Calculated properties

We ran r2SCAN meta-GGA on the (101) surface of Sc2BiO2 in I4/mmm (10.5 Å film) and found that its workfunction is 2.6 eV.
When the (10-10) surface of Zr6VGa2 in P-62m (19.6 Å film) is calculated with HSE06 hybrid DFT, the workfunction is 3.6 eV.
When the (110) surface plane of cubic Cu2MgY in Fm-3m, #225 (11.6 Å thick) is calculated with DFT (PBEsol), the workfunction is 3.3 eV.
We ran r2SCAN+SOC on the (110) surface of RuPd5GeSi2 in Amm2 (6.9 Å film) and found that its workfunction is 4.6 eV.
When the (001) surface of Ti2MoC3 in Pnma (4.6 Å film) is calculated with HSEsol, the workfunction is 4.3 eV.
When a neutral Sn antisite on the Se site (site 4 of 6) in a sheet of SSe3SnTi (supercell of 36 atoms) is calculated with HSE06 hybrid DFT (remark: doubtful), the workfunction is 5.3 eV.
We ran MS-B86bl on the (101) surface plane of tetragonal HfTi2Zn3 in P4/mmm, #123 (12.0 Å thick) and found that its workfunction is 3.7 eV.
We ran r2SCAN+D3(BJ)-ATM on the (10-11) surface plane of rhombohedral Sn4Ti7 in R-3m, #166 (14.3 Å thick) and found that its workfunction is 3.8 eV.
We ran DFT (PBEsol) on the (110) surface plane of tetragonal HfMoNb2 in P4/mmm, #123 (4.6 Å thick) and found that its workfunction is 4.4 eV.
When the (100) surface plane of tetragonal SnV2 in I4/mmm, #139 (8.1 Å thick) is calculated with r2SCAN meta-GGA, the workfunction is 3.8 eV.
We ran rev-vdW-DF2 on the (100) surface of HfCu4Zn4 in I4/mmm (8.4 Å film) and found that its workfunction is 4.8 eV.
We ran DFT (PBEsol) on the (010) surface plane of orthorhombic AuBa2Cu in Amm2, #38 (4.5 Å thick) and found that its workfunction is 2.4 eV.
We ran HSE06 hybrid DFT on the (11-20) surface of BaIrIn2 in R3m (9.3 Å film) and found that its workfunction is 3.3 eV.
When the (100) surface of PdAuSn6Sb2 in C2 (11.6 Å film) is calculated with DFT (PBEsol) (remark: doubtful: the cells may differ in a second way, such as a distortion that only some of them made, so their differences needn't come from the stated change), the workfunction is 4.2 eV.
We ran BEEF-vdW on the (110) surface plane of cubic AuTiZn2 in F-43m, #216 (8.8 Å thick) and found that its workfunction is 4.7 eV.
We ran DFT (PBEsol) on the (110) surface plane of cubic AuPdScZn in F-43m, #216 (11.3 Å thick) and found that its workfunction is 4.1 eV.